Computed values

crystal; space group; case; functional; remark; result
Na2ScTiSe4; P2/m; -; LAK; doubtful; near-Fermi-level density of states (DOS, window half-width ≈ 0.2 eV) 0.413 states/eV per atom
rhombohedral Ni4Ta; R-3m; -; LDA; -; "near-Fermi-level density of states (DOS, window half-width ≈ 0.2 eV) 1.645 states/eV per atom; spin polarization ratio near the Fermi energy -49.37 %; highest spin moment of any atom 0.544 Bohr magnetons"
hexagonal SnTi2; P6_3/mmc; -1.2% biaxial strain parallel to (10-10); LDA; -; "near-Fermi-level density of states (DOS, window half-width ≈ 0.2 eV) 0.559 states/eV per atom; energy difference ΔE with respect to the unstrained lattice 3.863 meV per atom; average in-plane stress (tensile positive) -3.033 GPa"
monoclinic BiSn4Ca2Sb3; Pm; -; PBEsol; -; near-Fermi-level density of states (DOS, window half-width ≈ 0.2 eV) 0.381 states/eV per atom
hexagonal NbBaB4; P6/mmm; at the lattice parameters of CaNbB4; LDA; -; near-Fermi-level density of states (DOS, window half-width ≈ 0.2 eV) 0.334 states/eV per atom
tetragonal Pd4Ge; P4/nbm; at the lattice parameters of Au4Ge; r2SCAN+SOC; doubtful; near-Fermi-level density of states (DOS, window half-width ≈ 0.2 eV) 0.457 states/eV per atom
monoclinic ordered Ba0.5Ca0.5Mn2As2; Pm; -; PBEsol; -; "near-Fermi-level density of states (DOS, window half-width ≈ 0.2 eV) 0.712 states/eV per atom; highest spin moment of any atom 2.880 Bohr magnetons"
hexagonal CrZr2N; P6_3/mmc; -; HSE06; not the ground state; "near-Fermi-level density of states (DOS, window half-width ≈ 0.2 eV) 0.487 states/eV per atom; spin polarization ratio near the Fermi energy 6.12 %; highest spin moment of any atom 3.652 Bohr magnetons"